Calculated properties

AM05 gives a neutral boron interstitial in magnesium boronitride in No. 123 (56-site supercell) a total spin magnetic moment of the cell of 0.956 Bohr magnetons and a maximum local spin moment of 0.063 Bohr magnetons.
DFT-LDA gives a neutral Ga vacancy (site 1 of 5) in Ga5Al3P5As3 in P1 (32-atom cell) (remark: doubtful: the moment doesn't fit the electron count, so bands are partly filled on this k-mesh) a total spin magnetic moment of the cell of 0.594 Bohr magnetons and a maximum local spin moment of 0.161 Bohr magnetons.